| crystal | symmetry | method | remark | theoretical energy band gap [eV] | measured |
|---|---|---|---|---|---|
| GeS$_2$ | P4$_2$/nmc, tetragonal | DFT-HSE06 | - | 2.27 | GeS2 (phase not stated): band gap = 3.4 eV |
| Ba$_3$W$_2$O$_9$ | R-3c, rhombohedral | r2SCANh | - | 4.84 | - |
| hexagonal DyInO$_3$ | - | r2SCAN+rVV10 | 4f levels left out | 2.56 | - |
| KTbPdO3 | C2/m | DFT-HSE06 | 4f levels left out | 2.43 | - |
| LiZnBO$_3$ | Cc, monoclinic | DFT-HSE06 | - | 5.50 | - |
| CaMg$_2$F$_6$ | C2/m, monoclinic | GW (G₀W₀@r2SCAN) | - | 12.16 | - |
| Nb$_2$CuSi$_2$ | P4/mbm, tetragonal | DFT-r2SCAN | - | 0.00 | - |
| Ca$_3$Ni$_4$Si$_4$ | Immm, orthorhombic | DFT-r2SCAN | - | 0.00 | - |